Simulation summary

intermetallic Ru₅CoAl₆ [No. 65] by GGA-PBEsol → formation energy -0.63 eV/atom
barium palladium phosphide (BaPdP) [No. 198], B substituting for P, site fraction 1/16 by GGA-PBEsol → density of states within about 0.4 eV of the Fermi level 0.418 states/eV per atom
zirconium cobalt nickel silicide (Zr₂CoNi₃Si₄) [No. 115], neutral antisite Ni on the Co sublattice, 40-atom supercell, referenced to the pure elements by MACE-MPA-0 (machine-learned potential) → formation energy -0.01 eV
intermetallic NbNi₂ [No. 227] by PBEsol+DMFT → largest lasting moment of a d shell in the paramagnet 0.302 μB, largest instantaneous moment of a d shell 1.782 μB
B₃NPAs [No. 8], neutral antisite B on the As sublattice, supercell of 24 atoms by OFR2 → density of states within about 0.4 eV of the Fermi level 0.098 states/eV per atom
Nb₁₀Se₃O [No. 38] by rVV10 → density of states within about 0.4 eV of the Fermi level 0.764 states/eV per atom
scandium indium sulfide (ScInS₂), thin (112̄0)-oriented layer, about 7 Å thick, orientation given in the ordered crystal's axes, with tellurium in place of the outermost sulfur by HSE → electron affinity 3.57 eV
Si2GeSn [R3m], neutral Ge vacancy (site 1 of 2), 32-atom cell, from the pure elements by HSE (remark: doubtful: it includes the strain energy of another functional's geometry) → formation energy 2.16 eV
AgRhGeS4 [Imma], As substituting for S (next to 1 Ag, 1 Ge and 2 Rh), 1 in 16 by MS0 (remark: doubtful: the moment doesn't fit the electron count, so bands are partly filled on this k-mesh) → net spin moment of the cell 0.555 μB, largest spin moment on one atom 0.088 μB
CdZn2S2Te [P3m1], (11-20) surface, 4.1 Å film by HSE → calculated smallest direct gap 3.276 eV
MnSn₂SbO₈ [No. 65] by AM05 → density of states within about 0.4 eV of the Fermi level 0.144 states/eV per atom, spin polarisation near the Fermi level 97.74 %, largest spin moment on one atom 3.625 μB
sodium terbium selenide (NaTbSe₂) [No. 166], (112̄0) face, thickness t = 8.2 Å by GGA-PBEsol → electron affinity 4.12 eV
strontium calcium zinc phosphide (SrCaZnP₂) [No. 36], Y substituting for Sr, site fraction 1/6 by HSE → calculated widest gap near the Fermi level 1.373 eV, calculated gap between filled and empty levels 0.000 eV
zirconium titanium platinum silicide (ZrTi₄Pt₃Si₈) [No. 6], Co substituting for Pt (site 2 of 3), site fraction 1/6 by HSE → substitution energy 1.08 eV
zirconium copper germanide (ZrCuGe) [No. 62] by HSE (remark: doubtful: it includes the strain energy of another functional's geometry) → formation energy -0.67 eV/atom
tin zirconium bromide (SnZrBr₆) [No. 12], atomically thin sheet, 1L by r2SCAN+D3(BJ) → electron affinity 4.35 eV
Ga₃AlP₂Sb₂ (112̄0) [No. 156], thickness t = 10.2 Å by r²SCAN → ionization energy 5.03 eV
TiVAs [P4/nmm], (100) surface, 10.6 Å film by r²SCAN → density of states within about 0.2 eV of the Fermi level 0.699 states/eV per atom
Pd6BiO8 [Fm-3m], neutral O vacancy, 30-atom cell by r²SCAN → mean outward shift of the defect site's first shell of neighbours -0.193 Å, largest shift of a host atom 0.232 Å
Y5ZrSb6 [C2/m], neutral Y vacancy (site 1 of 3), 36-atom cell, from the pure elements by DFT-LDA (remark: doubtful: it includes the strain energy of another functional's geometry) → formation energy 4.10 eV
Sc2CuAl [P4/mmm] by r²SCAN → density of states within about 0.4 eV of the Fermi level 0.637 states/eV per atom
yttrium zirconium phosphide (YZrP₂) [No. 166], (112̄0) face, thickness t = 13.3 Å by r²SCAN → density of states within about 0.2 eV of the Fermi level 0.436 states/eV per atom
zirconium zinc nitride (Zr₃Zn₃N) [No. 227], Sb substituting for Zn (12-fold site), site fraction 1/12 by r²SCAN → density of states within about 0.4 eV of the Fermi level 0.583 states/eV per atom
Y₈PtP₃Te₄ [No. 166], Cl substituting for Te (site 1 of 2), doped with 6.25% chlorine by r²SCAN → lattice constant a 8.318 Å, lattice constant c 21.06 Å, mean distance from the doped site to its 6 nearest neighbours 3.186 Å, change in volume per atom -0.276 %
MgScGa [P-62m] by MACE-MPA-0 (machine-learned potential) (remark: without LO-TO splitting) → highest zone-center phonon frequency 304 cm-1
Mg₃Pb₁₂Te₂S₁₀Se₃ [No. 8], close dopant pair by MACE-MPA-0 (machine-learned potential) → interaction energy of the pair (negative for attraction) -0.173 eV
Ga₂AlNP₂ [No. 8], neutral interstitial P, 36-atom supercell, referenced to the pure elements by r²SCAN (remark: doubtful: it includes the strain energy of another functional's geometry) → formation energy -1.92 eV
intermetallic Ca₂MgIn₆ (112̄0) [No. 164], thickness t = 9.6 Å by rev-vdW-DF2 → work function 4.04 eV
rhodium nickel silicide (Rh₄NiSi₂) [No. 166], (0001) face, thickness t = 13.1 Å by GGA-PBEsol → net magnetic moment 0.10 μB/atom
tungsten ruthenium boride (WRuB₄) [No. 187], (112̄0) face, thickness t = 8.7 Å by r²SCAN → calculated band gap 0.00 eV
zirconium titanium palladium silicide (ZrTi₂PdSi₄) [No. 6] by WC → density of states within about 0.4 eV of the Fermi level 0.477 states/eV per atom
ZrTiFe2Ir2Ga2 [P-4m2] by EV93 → density of states within about 0.4 eV of the Fermi level 0.327 states/eV per atom